First-principles data

r²SCAN run on Mg2Pd6Te (magnesium palladium telluride) (#189) finished: reflectance (450 nm) = 48 %, reflectance (550 nm) = 62 %, reflectance (633 nm) = 66 %, reflectance (650 nm) = 66 %
r²SCAN run on LaMg6Ge2 (P4/mmm) finished: formation energy = -0.34 eV/atom
r2SCAN+rVV10 run on Ge2Sb2Y5 (#64) finished: plasma frequency = 1.83 eV, rms Fermi velocity = 2.10 ×10⁵ m/s, resistivity times mean free path = 33.4 ×10⁻¹⁶ Ω m², lowest plasma frequency = 1.54 eV, highest plasma frequency = 1.97 eV, resistivity times mean free path along best axis = 29.7 ×10⁻¹⁶ Ω m²
r²SCAN run on Ti4Bi3 intermetallic (#220) finished: quadrupole coupling size (Bi) = 52.0 MHz, highest NQR line (Bi) = 8.66 MHz
r²SCAN run on Ca2MgO7Si2 (#14) finished: mean electron effective mass = 0.48 m_e
r²SCAN run on Li3Au3Zn2 intermetallic (#71) finished: unscreened plasma energy of free electrons = 6.78 eV, least unscreened plasma energy over polarisations = 6.23 eV, lowest plasmon = 8.00 eV, plasmonic quality −ε1/ε2 at 633 nm = 1.3, sunlight absorbed by an opaque piece = 21 %, daylight through a 10 nm film = 29 %
r²SCAN run on Pd7AuGe2 (palladium gold germanide) (#139) finished: mean Bader charge (Pd) = -0.13 e, mean Bader charge (Au) = -0.19 e, mean Bader charge (Ge) = 0.56 e
r²SCAN run on ordered ZnGeAs1.5P0.5 (#5) finished: quadrupole coupling size (Ge) = 1.97 MHz, highest NQR line (Ge) = 0.314 MHz, field gradient Vzz (P) = -7.12 ×10²¹ V/m², field gradient's asymmetry (P) = 0.81
r2SCAN+U run on Rb4CaPu3O8 (rubidium calcium plutonium oxide) (#166) finished: net magnetic moment = 0.88 μB/atom
r²SCAN run on MgZr4InN2 (magnesium zirconium indium nitride) (#187) finished: unscreened plasma energy of free electrons = 2.82 eV, least unscreened plasma energy over polarisations = 2.40 eV, lowest plasmon = 14.27 eV, sunlight absorbed by an opaque piece = 45 %, daylight through a 10 nm film = 24 %, width of hyperbolic range = 0.00 eV
r²SCAN run on MnPd6In intermetallic (#107) finished: calculated band gap = 0.00 eV
r²SCAN run on AgZnIn2 intermetallic (#166) finished: interband ε2 (0.5 eV) = 103, interband ε2 (0.75 eV) = 76, interband ε2 (1 eV) = 50, interband ε2 (1.25 eV) = 40, interband ε2 (1.5 eV) = 27, interband ε2 (2 eV) = 20
r²SCAN run on ScPd4Pt intermetallic (#65) finished: reflectance (450 nm) = 60 %, reflectance (550 nm) = 55 %, reflectance (633 nm) = 55 %, reflectance (650 nm) = 56 %
HSE run on RbTi2Br8 (rubidium titanium bromide) (#2) finished: calculated band gap = 0.45 eV
r²SCAN run on MgAl5 intermetallic (#187) finished: width of hyperbolic range = 0.00 eV, mean interband ε2 from 800 to 2500 nm = 103
r²SCAN run on CsRuInH6 (cesium ruthenium indium hydride) (#149) finished: electron density of states mass = 2.3 m_e, effective density of conduction states at 300 K = 8.5e+19 per cm³, distance to the next conduction band = 1.53 eV, hole mass = 7.6 m_e, hole density of states mass = 11 m_e, effective density of valence states at 300 K = 9.1e+20 per cm³